Simulation summary

According to mBEEF, CuMnPt8 (P4/m) (remark: not the ground state) has a net magnetization of 0.47 Bohr magnetons per atom.

At the DFT (LDA) level, CoIr2Ni (C2/m) (ε_[100] = -0.75%, uniaxial) shows a net magnetization of 0.49 Bohr magnetons per atom.